First-principles data

Q: What does r2SCAN give for half-Heusler ZrCoSb [#216] (at the lattice parameters of ZrCoBi)?
A: The average electron effective mass is 1.72 m_e.